Within PBE, a neutral titanium vacancy (site 2 of 2) in Hf1 O8 Ti3 (Immm, no. 71) (36-atom cell, μ$_{i}$ = μ$_{i}$(pure element)) (remark: doubtful: the cell, or its vacuum, may be too small for this result) is found to have an E$_{form}$ of 14.52 eV.

Within r2SCAN+rVV10, a neutral C vacancy in LiCH3S3 (Pna21) (64-atom cell, from the pure elements) (remark: doubtful: it includes the strain energy of another functional's geometry) is found to have an E$_{form}$ of -0.39 eV.

Neutral iron on the nickel site (next to 8 Ni and 4 Pt) in Fe1 Ni6 Pt1 (P4/mmm, no. 123) (32-atom cell, μ$_{i}$ = μ$_{i}$(pure element)) was studied in PET-OMat-S (machine-learned potential), where its E$_{form}$ equals -0.25 eV.

A neutral nitrogen vacancy (site 2 of 2) in boron nitride (BN) (P$\bar{6}$m2, no. 187) (in the nitrogen-rich limit, using a cell of 36 atoms) was studied in rev-vdW-DF2, where its E$_{form}$ equals 8.05 eV.

Neutral gallium on the antimony site (next to 2 Al and 2 Ga) in Al1 Ga7 P6 Sb2 (Pm, no. 6) (32-atom cell, μ$_{i}$ = μ$_{i}$(pure element)) was studied in MACE-MPA-0 (machine-learned potential), where its E$_{form}$ equals 0.73 eV.

A neutral Ga-on-Sb antisite (site 3 of 3) in In4GaAs2Sb3 (Cm) (30-atom cell, from the pure elements) was studied in vdW-DF-cx (remark: doubtful: it includes the strain energy of another functional's geometry), where its E$_{form}$ equals 1.04 eV.

A neutral sulfur vacancy in a sheet of tungsten(IV) sulfide (WS$_{2}$) (in the tungsten-rich limit, using a cell of 36 atoms) was studied in PBEsol, where its E$_{form}$ equals 1.68 eV.

A neutral calcium vacancy (next to 6 Cl) in a sheet of Ca1 Cl1 F1 (36-atom cell, μ$_{i}$ = μ$_{i}$(pure element)) was studied in PBE+D3 (remark: doubtful: it includes the strain energy of another functional's geometry), where its E$_{form}$ equals 8.98 eV.